DFT results

DFT (r2SCAN) gives AlTi3N5 (#8) an enthalpy of formation of -1.56 eV atom⁻¹.
r2SCAN+U gives Rb2KFeF6 (I4/m) an enthalpy of formation of -2.95 eV atom⁻¹.
DFT (r2SCAN) predicts that Na3FeO2 (#69) has an enthalpy of formation of -1.24 eV atom⁻¹.
r2SCAN+rVV10 gives P (#141) an enthalpy of formation of 0.47 eV atom⁻¹. Experiment gives P (red) a formation enthalpy of -17.5 kJ/mol (298.15 K).
DFT (r2SCAN) gives Fe4Co2NiIr (#123) an enthalpy of formation of -0.14 eV atom⁻¹.
DFT-PBE predicts that ScHfSi (#62) has an enthalpy of formation of -0.55 eV atom⁻¹.
DFT (r2SCAN) predicts that Ca2RuO4 (Cmce) has an enthalpy of formation of -2.37 eV atom⁻¹.
r2SCAN+rVV10 gives TaBr2F2 (#7) an enthalpy of formation of -2.01 eV atom⁻¹.
PBE+U gives Sr2FeSiO6 (#225) an enthalpy of formation of -2.61 eV atom⁻¹.
DFT-PBE predicts that K2MnCl6 (Fm-3m) has an enthalpy of formation of -1.46 eV atom⁻¹.
r2SCAN+rVV10 predicts that KBa2CrTe5 (#38) has an enthalpy of formation of -1.27 eV atom⁻¹.
DFT (r2SCAN) gives merwinite (Ca3MgSi2O8) an enthalpy of formation of -3.25 eV atom⁻¹. In the lab, it shows a formation enthalpy of -1067.3 kcal/mol (merwinite, single crystal, 298 K).